Simulation summary

CoSi2 [Fm-3m], CaF2 prototype, tensile axis ∥ [110], all other σij = 0
functional: r2SCAN meta-GGA
remark: past the first instability in r2SCAN
length of the most stretched Co–Si bond at 15% tensile strain: 2.477 Å
length of the most stretched Co–Si bond at 16.2% tensile strain: 2.495 Å
length of the most stretched Co–Si bond at 16.9% tensile strain: 2.504 Å
length of the most stretched Co–Si bond at 17.2% tensile strain: 2.509 Å
length of the most stretched Co–Si bond at 17.5% tensile strain: 2.511 Å